First-principles data

(11-20)-oriented Mg2InN surface (R-3m, No. 166), film 8.0 angstroms in thickness by TM → workfunction 3.9 eV
Al2GeS (I-42d, No. 122) by PBEsol → bulk modulus 66 GPa
MgNi2IrO6 (R3, No. 146) by GAM → maximum local spin moment 1.304 μ_B
H2CuSeO5 (P-1, No. 2), F_O (site 5 of 5), site fraction 1/20 by DD-r2SCANH (remark: doubtful) → calculated largest energy gap near the Fermi level 3.202 eV
Ti4Pt4Ge3Si (R3m, No. 160), neutral V_Ge (site 3 of 3), supercell size: 36 atoms by r2SCAN → net spin magnetic moment per cell 2 μ_B, maximum local spin moment 0.239 μ_B
PdZn7 (Fm-3m), Al substituting for Zn (next to 12 Zn), 1 in 28 by PBEsol (remark: doubtful) → ΔE_sub 0.2 eV
(110)-oriented MgPtNiAl surface (F-43m, No. 216), film 12.8 angstroms in thickness by r2SCAN+rVV10 → surface energy per unit area 1.6 J/m²
KBrF4 (I4/mcm, No. 140), Cl_F, site fraction 1/16 by HSE06 → calculated largest energy gap near the Fermi level 4.809 eV, calculated HOMO-LUMO energy gap ΔEHL 4.809 eV
NbWIr2 (Pmmm), neutral Nb vacancy, 32-atom cell by r2SCAN → average outward displacement of the defect's nearest neighbors -0.047 Å, largest displacement of a host atom 0.224 Å
Ba2YAuO6 (Fm-3m), Se substituting for O, 1 in 24 by HISS → calculated largest energy gap near the Fermi level 2.663 eV, calculated HOMO-LUMO energy gap ΔEHL 2.663 eV
SnPt3S4Se4 (Cm, No. 8) by r2SCAN+D3(BJ) → cell volume per atom 22 Å³ per atom
modified spinel Zn2SiO4, Nb_Si, site fraction 1/4 by r2SCAN → net spin magnetic moment per cell 0.969 μ_B, maximum local spin moment 0.681 μ_B
Sr4N2BrI (R-3m, No. 166), neutral V_Sr (site 1 of 2), supercell size: 32 atoms by LDA (remark: doubtful: the moment doesn't fit the electron count, so bands are partly filled on this k-mesh) → net spin magnetic moment per cell 1.784 μ_B, maximum local spin moment 0.515 μ_B
(100)-oriented Cs4RhO4 surface (I4/m, No. 87), film 12.9 angstroms in thickness by WC (remark: not the ground state) → E_vac − E_VBM 1.1 eV
TlInB2O6 (R-3, No. 148) by PBEsol → ΔEf -1.8 eV/atom
hexagonal Co3N, Se_N, site fraction 1/6 by r2SCAN (remark: doubtful) → ΔE_sub 2.0 eV